{"compound": "splitting of a free TaF4Cl molecule into neutral TaF3Cl and F fragments", "method": "B2GP-PLYP-D3(BJ)//ωB97X-D3(BJ)", "remark": "not checked against measurements", "bond dissociation energy at 0 K [eV]": 5.92}
{"compound": "PhSH adsorbed on amorphous Si2N2O with 1.7 NH2, 3.4 OH and 3.4 NH per nm²", "system": "coverage 0.85 per nm², intact", "method": "r2SCAN+rVV10", "remark": "not checked against measurements; one small patch, and a learned potential made the glass; the surface is metastable, as it has a lower form", "adsorption energy (negative if bound) [eV]": -0.76}